{"compound": "Sr5(AsO4)3F", "space_group": "P63/m", "system": "electrons", "method": "HSE06 with spin–orbit coupling", "S at carrier concentration 1e+18 cm⁻³ and T = 300 K [uV/K]": -390, "S at carrier concentration 1e+19 cm⁻³ and T = 300 K [uV/K]": -201, "S at carrier concentration 1e+20 cm⁻³ and T = 300 K [uV/K]": -61}
{"compound": "orthorhombic iridium(IV) selenide", "space_group": "Pnma", "system": "mobile electrons", "method": "r²SCAN with spin–orbit coupling", "remark": "The undoped crystal's own electrons and holes change the coefficient by 10 μV/K or more up to 10²¹ per cm³ at 300 K, up to 10²¹ at 600 K and up to 10²¹ at 900 K, and the second set's often at heavier doping and lower temperature too. Those values, of which some even have their sign reversed, hang on the overlap, and on giving electrons and holes the same relaxation time. r2SCAN can close a real gap. HSE06 gives these bands no gap", "S at carrier concentration 1e+18 cm⁻³ and T = 300 K [uV/K]": 18, "S at carrier concentration 1e+19 cm⁻³ and T = 300 K [uV/K]": 18, "S at carrier concentration 1e+20 cm⁻³ and T = 300 K [uV/K]": 15, "S at carrier concentration 1e+21 cm⁻³ and T = 300 K [uV/K]": -19}
{"compound": "monoclinic Ag₂CdSnS₄", "space_group": "Pm", "system": "mobile electrons", "method": "r²SCAN with spin–orbit coupling", "remark": "The undoped crystal's own electrons and holes change the coefficient by 10 μV/K or more up to 10¹⁹ per cm³ at 300 K, up to 10¹⁹ at 600 K and up to 10²⁰ at 900 K, and the second set's often at heavier doping and lower temperature too. Those values hang on the gap, and on giving electrons and holes the same relaxation time. r2SCAN can close a real gap. HSE06 gives these bands a gap of 0.41 eV", "S at carrier concentration 1e+18 cm⁻³ and T = 300 K [uV/K]": -32, "S at carrier concentration 1e+19 cm⁻³ and T = 300 K [uV/K]": -68, "S at carrier concentration 1e+20 cm⁻³ and T = 300 K [uV/K]": -40}
{"compound": "HgSnS", "space_group": "P21/m", "system": "electrons", "method": "HSE06 with spin–orbit coupling", "S at carrier concentration 1e+18 cm⁻³ and T = 300 K [uV/K]": 47, "S at carrier concentration 1e+19 cm⁻³ and T = 300 K [uV/K]": 45, "S at carrier concentration 1e+20 cm⁻³ and T = 300 K [uV/K]": -6, "S at carrier concentration 1e+21 cm⁻³ and T = 300 K [uV/K]": -35}
{"compound": "tetragonal Ag₂InAlSe₄", "space_group": "I-4", "system": "mobile electrons", "method": "HSE06 with spin–orbit coupling", "S at carrier concentration 1e+18 cm⁻³ and T = 300 K [uV/K]": -248, "S at carrier concentration 1e+19 cm⁻³ and T = 300 K [uV/K]": -91, "S at carrier concentration 1e+20 cm⁻³ and T = 300 K [uV/K]": -24}
{"compound": "monoclinic CuGaOS", "space_group": "P2₁/c", "system": "mobile electrons", "method": "HSE06 with spin–orbit coupling", "S at carrier concentration 1e+18 cm⁻³ and T = 300 K [uV/K]": -307, "S at carrier concentration 1e+19 cm⁻³ and T = 300 K [uV/K]": -131, "S at carrier concentration 1e+20 cm⁻³ and T = 300 K [uV/K]": -36}
{"compound": "tetragonal Pt₂CuAl", "space_group": "P4/mmm", "system": "p-type transport", "method": "r²SCAN with spin–orbit coupling", "remark": "The undoped crystal's own electrons and holes change the coefficient by 10 μV/K or more up to 10²¹ per cm³ at 300 K, up to 10²¹ at 600 K and up to 10²¹ at 900 K, and the second set's often at heavier doping and lower temperature too. Those values hang on the overlap, and on giving electrons and holes the same relaxation time", "S at carrier concentration 1e+18 cm⁻³ and T = 300 K [uV/K]": 6, "S at carrier concentration 1e+19 cm⁻³ and T = 300 K [uV/K]": 6, "S at carrier concentration 1e+20 cm⁻³ and T = 300 K [uV/K]": 6, "S at carrier concentration 1e+21 cm⁻³ and T = 300 K [uV/K]": 6}
{"compound": "rhombohedral ZnPtF₆", "space_group": "R-3", "system": "p-type transport", "method": "HSE06 with spin–orbit coupling", "remark": "The holes are so heavy that they may hop rather than move in bands, which the calculation assumes", "S at carrier concentration 1e+18 cm⁻³ and T = 300 K [uV/K]": 849, "S at carrier concentration 1e+19 cm⁻³ and T = 300 K [uV/K]": 651, "S at carrier concentration 1e+20 cm⁻³ and T = 300 K [uV/K]": 452, "S at carrier concentration 1e+21 cm⁻³ and T = 300 K [uV/K]": 252}
{"compound": "monoclinic Y₂AgP₂O", "space_group": "C2/m", "system": "p-type transport", "method": "HSE06 with spin–orbit coupling", "S at carrier concentration 1e+18 cm⁻³ and T = 300 K [uV/K]": 478, "S at carrier concentration 1e+19 cm⁻³ and T = 300 K [uV/K]": 286, "S at carrier concentration 1e+20 cm⁻³ and T = 300 K [uV/K]": 125, "S at carrier concentration 1e+21 cm⁻³ and T = 300 K [uV/K]": 28}
{"compound": "BaAg2GeSeS3", "space_group": "Cm", "system": "electrons", "method": "r²SCAN with spin–orbit coupling", "remark": "The undoped crystal's own electrons and holes change the coefficient by 10 μV/K or more up to 10¹⁸ per cm³ at 900 K, and the second set's often at heavier doping and lower temperature too. Those values hang on the gap, and on giving electrons and holes the same relaxation time. r2SCAN usually makes a gap too narrow. HSE06 gives these bands a gap of 1.44 eV", "S at carrier concentration 1e+18 cm⁻³ and T = 300 K [uV/K]": -302, "S at carrier concentration 1e+19 cm⁻³ and T = 300 K [uV/K]": -127, "S at carrier concentration 1e+20 cm⁻³ and T = 300 K [uV/K]": -35}
{"compound": "trigonal InSiTe₃", "space_group": "P-31m", "system": "p-type transport", "method": "HSE06 with spin–orbit coupling", "S at carrier concentration 1e+18 cm⁻³ and T = 300 K [uV/K]": 374, "S at carrier concentration 1e+19 cm⁻³ and T = 300 K [uV/K]": 195, "S at carrier concentration 1e+20 cm⁻³ and T = 300 K [uV/K]": 107, "S at carrier concentration 1e+21 cm⁻³ and T = 300 K [uV/K]": 66}
{"compound": "monoclinic SrGa₂As₂", "space_group": "P2/m", "system": "mobile electrons", "method": "r²SCAN with spin–orbit coupling", "remark": "The undoped crystal's own electrons and holes change the coefficient by 10 μV/K or more up to 10¹⁸ per cm³ at 900 K, and the second set's often at heavier doping and lower temperature too. Those values hang on the gap, and on giving electrons and holes the same relaxation time. r2SCAN usually makes a gap too narrow. HSE06 gives these bands a gap of 0.83 eV", "S at carrier concentration 1e+18 cm⁻³ and T = 300 K [uV/K]": -263, "S at carrier concentration 1e+19 cm⁻³ and T = 300 K [uV/K]": -108, "S at carrier concentration 1e+20 cm⁻³ and T = 300 K [uV/K]": -83, "S at carrier concentration 1e+21 cm⁻³ and T = 300 K [uV/K]": -46}
{"compound": "rhombohedral Sb₂TeSe₂", "space_group": "R-3m", "system": "p-type transport", "method": "HSE06 with spin–orbit coupling", "S at carrier concentration 1e+18 cm⁻³ and T = 300 K [uV/K]": 416, "S at carrier concentration 1e+19 cm⁻³ and T = 300 K [uV/K]": 261, "S at carrier concentration 1e+20 cm⁻³ and T = 300 K [uV/K]": 166, "S at carrier concentration 1e+21 cm⁻³ and T = 300 K [uV/K]": 38}
{"compound": "trigonal Ca₁₀(PO₄)₆Se", "space_group": "P-3", "system": "p-type transport", "method": "r²SCAN with spin–orbit coupling", "remark": "The holes are so heavy that they may hop rather than move in bands, which the calculation assumes", "S at carrier concentration 1e+18 cm⁻³ and T = 300 K [uV/K]": 686, "S at carrier concentration 1e+19 cm⁻³ and T = 300 K [uV/K]": 487, "S at carrier concentration 1e+20 cm⁻³ and T = 300 K [uV/K]": 287, "S at carrier concentration 1e+21 cm⁻³ and T = 300 K [uV/K]": 72}
{"compound": "monoclinic Ir₄Si₅", "space_group": "P2₁/m", "system": "p-type transport", "method": "r²SCAN with spin–orbit coupling", "remark": "The undoped crystal's own electrons and holes change the coefficient by 10 μV/K or more up to 10²¹ per cm³ at 300 K, up to 10²¹ at 600 K and up to 10²¹ at 900 K, and the second set's often at heavier doping and lower temperature too. Those values, of which some even have their sign reversed, hang on the overlap, and on giving electrons and holes the same relaxation time. HSE06 gives these bands no gap", "S at carrier concentration 1e+18 cm⁻³ and T = 300 K [uV/K]": -1, "S at carrier concentration 1e+19 cm⁻³ and T = 300 K [uV/K]": -1, "S at carrier concentration 1e+20 cm⁻³ and T = 300 K [uV/K]": -1, "S at carrier concentration 1e+21 cm⁻³ and T = 300 K [uV/K]": -3}
{"compound": "hexagonal TmCuPb", "space_group": "P6₃mc", "system": "p-type transport", "method": "HSE", "S at carrier concentration 1e+18 cm⁻³ and T = 300 K [uV/K]": -10, "S at carrier concentration 1e+19 cm⁻³ and T = 300 K [uV/K]": -10, "S at carrier concentration 1e+20 cm⁻³ and T = 300 K [uV/K]": -10, "S at carrier concentration 1e+21 cm⁻³ and T = 300 K [uV/K]": 0}
{"compound": "orthorhombic phosphorus dioxide fluoride", "space_group": "P2₁2₁2₁", "system": "mobile electrons", "method": "r²SCAN with spin–orbit coupling", "S at carrier concentration 1e+18 cm⁻³ and T = 300 K [uV/K]": -425, "S at carrier concentration 1e+19 cm⁻³ and T = 300 K [uV/K]": -233, "S at carrier concentration 1e+20 cm⁻³ and T = 300 K [uV/K]": -79}
{"compound": "trigonal Ge₂Sb₂Se₅", "space_group": "P-3m1", "system": "mobile electrons", "method": "r²SCAN with spin–orbit coupling", "remark": "The undoped crystal's own electrons and holes change the coefficient by 10 μV/K or more up to 10²⁰ per cm³ at 300 K, up to 10²⁰ at 600 K and up to 10²¹ at 900 K, and the second set's often at heavier doping and lower temperature too. Those values hang on the overlap, and on giving electrons and holes the same relaxation time. r2SCAN can close a real gap. HSE06 gives these bands no gap", "S at carrier concentration 1e+18 cm⁻³ and T = 300 K [uV/K]": -4, "S at carrier concentration 1e+19 cm⁻³ and T = 300 K [uV/K]": -10, "S at carrier concentration 1e+20 cm⁻³ and T = 300 K [uV/K]": -55, "S at carrier concentration 1e+21 cm⁻³ and T = 300 K [uV/K]": -34}
{"compound": "okayamalite (Ca₂SiB₂O₇)", "system": "mobile electrons", "method": "r²SCAN with spin–orbit coupling", "S at carrier concentration 1e+18 cm⁻³ and T = 300 K [uV/K]": -428, "S at carrier concentration 1e+19 cm⁻³ and T = 300 K [uV/K]": -236, "S at carrier concentration 1e+20 cm⁻³ and T = 300 K [uV/K]": -82, "S at carrier concentration 1e+21 cm⁻³ and T = 300 K [uV/K]": -23}
{"compound": "monoclinic copper cadmium germanium selenide", "space_group": "Pc", "system": "mobile electrons", "method": "r²SCAN with spin–orbit coupling", "remark": "The undoped crystal's own electrons and holes change the coefficient by 10 μV/K or more up to 10¹⁸ per cm³ at 600 K and up to 10¹⁹ at 900 K, and the second set's often at heavier doping and lower temperature too. Those values hang on the gap, and on giving electrons and holes the same relaxation time. r2SCAN usually makes a gap too narrow. HSE06 gives these bands a gap of 0.85 eV", "S at carrier concentration 1e+18 cm⁻³ and T = 300 K [uV/K]": -139, "S at carrier concentration 1e+19 cm⁻³ and T = 300 K [uV/K]": -53}
{"compound": "rhombohedral RbLaS₂", "space_group": "R-3m", "system": "mobile electrons", "method": "r²SCAN with spin–orbit coupling", "S at carrier concentration 1e+18 cm⁻³ and T = 300 K [uV/K]": -554, "S at carrier concentration 1e+19 cm⁻³ and T = 300 K [uV/K]": -357, "S at carrier concentration 1e+20 cm⁻³ and T = 300 K [uV/K]": -172, "S at carrier concentration 1e+21 cm⁻³ and T = 300 K [uV/K]": -49}
{"compound": "triclinic BaBiO(AsO₄)", "space_group": "P-1", "system": "mobile electrons", "method": "HSE06 with spin–orbit coupling", "S at carrier concentration 1e+18 cm⁻³ and T = 300 K [uV/K]": -576, "S at carrier concentration 1e+19 cm⁻³ and T = 300 K [uV/K]": -380, "S at carrier concentration 1e+20 cm⁻³ and T = 300 K [uV/K]": -198, "S at carrier concentration 1e+21 cm⁻³ and T = 300 K [uV/K]": -72}
{"compound": "cubic GeAs₄Se₈", "space_group": "F-43m", "system": "mobile electrons", "method": "HSE06 with spin–orbit coupling", "S at carrier concentration 1e+18 cm⁻³ and T = 300 K [uV/K]": -409, "S at carrier concentration 1e+19 cm⁻³ and T = 300 K [uV/K]": -218, "S at carrier concentration 1e+20 cm⁻³ and T = 300 K [uV/K]": -78, "S at carrier concentration 1e+21 cm⁻³ and T = 300 K [uV/K]": -19}
{"compound": "orthorhombic CaMgSn", "space_group": "Pnma", "system": "p-type transport", "method": "r²SCAN with spin–orbit coupling", "remark": "The undoped crystal's own electrons and holes change the coefficient by 10 μV/K or more up to 10²⁰ per cm³ at 300 K, up to 10²⁰ at 600 K and up to 10²⁰ at 900 K, and the second set's often at heavier doping and lower temperature too. Those values, of which some even have their sign reversed, hang on the overlap, and on giving electrons and holes the same relaxation time. r2SCAN can close a real gap. HSE06 gives these bands no gap", "S at carrier concentration 1e+18 cm⁻³ and T = 300 K [uV/K]": -34, "S at carrier concentration 1e+19 cm⁻³ and T = 300 K [uV/K]": -28, "S at carrier concentration 1e+20 cm⁻³ and T = 300 K [uV/K]": 40, "S at carrier concentration 1e+21 cm⁻³ and T = 300 K [uV/K]": 25}